{"compound": "rhombohedral NiRh₂Sn₄", "space_group": "R-3m", "method": "DFT (r2SCAN)", "5p-projected electron count per Sn site in the occupied bands": 2.5, "tin 5p band centre (filled states only, Fermi level at zero) [eV]": -3.40}
{"compound": "MgZn7O8", "space_group": "Cm", "method": "DFT (r2SCAN)", "3d-projected electron count per Zn site in the occupied bands": 9.9, "normalized first moment of the occupied Zn 3d projected density of states about the VBM [eV]": -4.51, "2p-projected electron count per O site in the occupied bands": 5.4, "normalized first moment of the occupied O 2p projected density of states about the VBM [eV]": -2.93}
{"compound": "CH7ClCuN2O6", "space_group": "Pnma", "method": "r²SCAN+U+rVV10", "2p-projected electron count per N site in the occupied bands": 4.3, "normalized first moment of the occupied N 2p projected density of states about the VBM [eV]": -5.40, "1s-projected electron count per H site in the occupied bands": 0.5, "normalized first moment of the occupied H 1s projected density of states about the VBM [eV]": -6.46, "3p-projected electron count per Cl site in the occupied bands": 1.4, "normalized first moment of the occupied Cl 3p projected density of states about the VBM [eV]": -8.32}
{"compound": "orthorhombic LaGaO₃", "space_group": "Pnma", "method": "DFT (r2SCAN)", "5d-projected electron count per La site in the occupied bands": 1.1, "normalized first moment of the occupied La 5d projected density of states about the VBM [eV]": -2.21, "4f-projected electron count per La site in the occupied bands": 0.2, "normalized first moment of the occupied La 4f projected density of states about the VBM [eV]": -1.41, "4s-projected electron count per Ga site in the occupied bands": 0.5, "normalized first moment of the occupied Ga 4s projected density of states about the VBM [eV]": -5.75}
{"compound": "tetragonal Pt₅Ag₂ZnB₂", "space_group": "P4/mbm", "method": "DFT (r2SCAN)", "5d-projected electron count per Pt site in the occupied bands": 9.0, "platinum 5d band centre (filled states only, Fermi level at zero) [eV]": -3.74, "4d-projected electron count per Ag site in the occupied bands": 9.8, "silver 4d band centre (filled states only, Fermi level at zero) [eV]": -4.46, "3d-projected electron count per Zn site in the occupied bands": 10, "zinc 3d band centre (filled states only, Fermi level at zero) [eV]": -7.43}
{"compound": "La4Pd2Cu5", "space_group": "P2/m", "method": "DFT (r2SCAN)", "5d-projected electron count per La site in the occupied bands": 2.3, "lanthanum 5d band centre (filled states only, Fermi level at zero) [eV]": -2.30, "4f-projected electron count per La site in the occupied bands": 0.2, "lanthanum 4f band centre (filled states only, Fermi level at zero) [eV]": -2.13, "4d-projected electron count per Pd site in the occupied bands": 9.3, "palladium 4d band centre (filled states only, Fermi level at zero) [eV]": -3.48}
{"compound": "ScTiCu4GaAl", "space_group": "P4/mmm", "method": "DFT (r2SCAN)", "4s-projected electron count per Ga site in the occupied bands": 1.2, "gallium 4s band centre (filled states only, Fermi level at zero) [eV]": -7.55, "4p-projected electron count per Ga site in the occupied bands": 3.0, "gallium 4p band centre (filled states only, Fermi level at zero) [eV]": -3.56, "3p-projected electron count per Al site in the occupied bands": 2.9, "aluminum 3p band centre (filled states only, Fermi level at zero) [eV]": -3.20}
{"compound": "spodiosite-type Ca₂(AsO₄)Cl", "method": "DFT (r2SCAN)", "4s-projected electron count per As site in the occupied bands": 0.5, "normalized first moment of the occupied As 4s projected density of states about the VBM [eV]": -7.96, "4p-projected electron count per As site in the occupied bands": 1.2, "normalized first moment of the occupied As 4p projected density of states about the VBM [eV]": -4.55, "2p-projected electron count per O site in the occupied bands": 5.1, "normalized first moment of the occupied O 2p projected density of states about the VBM [eV]": -2.24}
{"compound": "Ag2AlGeSe4", "space_group": "I-4", "method": "r²SCAN+rVV10", "4d-projected electron count per Ag site in the occupied bands": 9.8, "silver 4d band centre (filled states only, Fermi level at zero) [eV]": -4.18, "3p-projected electron count per Al site in the occupied bands": 1.7, "4s-projected electron count per Ge site in the occupied bands": 1.7, "germanium 4s band centre (filled states only, Fermi level at zero) [eV]": -8.37, "4p-projected electron count per Ge site in the occupied bands": 2.0}
{"compound": "tetragonal SrYMg₂", "space_group": "P4/mmm", "method": "DFT (r2SCAN)", "4d-projected electron count per Y site in the occupied bands": 2.5, "yttrium 4d band centre (filled states only, Fermi level at zero) [eV]": -1.02}
{"compound": "SrPt2Bi4", "space_group": "P42/mnm", "method": "r²SCAN+rVV10", "5d-projected electron count per Pt site in the occupied bands": 9.1, "platinum 5d band centre (filled states only, Fermi level at zero) [eV]": -3.06, "6s-projected electron count per Bi site in the occupied bands": 1.9, "bismuth 6s band centre (filled states only, Fermi level at zero) [eV]": -10.82, "6p-projected electron count per Bi site in the occupied bands": 3.3, "bismuth 6p band centre (filled states only, Fermi level at zero) [eV]": -3.08}
{"compound": "tetragonal ZrPTe", "space_group": "P4/nmm", "method": "r²SCAN+rVV10", "4d-projected electron count per Zr site in the occupied bands": 3.1, "zirconium 4d band centre (filled states only, Fermi level at zero) [eV]": -3.56, "3p-projected electron count per P site in the occupied bands": 3.4, "phosphorus 3p band centre (filled states only, Fermi level at zero) [eV]": -4.60, "5s-projected electron count per Te site in the occupied bands": 1.8, "tellurium 5s band centre (filled states only, Fermi level at zero) [eV]": -11.77}